Computed values

Task: estimate the rev-vdW-DF2 result for solid Sr(C14H23)2(thf) (C14H23 has SMILES CC(C)c1cc(C(C)C)c(C(C)C)[cH-]1) (molecular crystal, space group C2/c, 2 formula units per primitive cell) (remark: this method missed its lab check on differences between like compounds; probably too high, as the crystal has no thermal expansion or disorder).
Answer: sublimation entropy at 298 K and 1 bar 286 J/(mol K)